Calculated properties

zinc-blende GaSb in F-43m, +3.6% shear strain between [001] and [110]
functional: DFT (PBEsol)
strain energy: 4.284 meV atom⁻¹
tangential stress: 1.382 GPa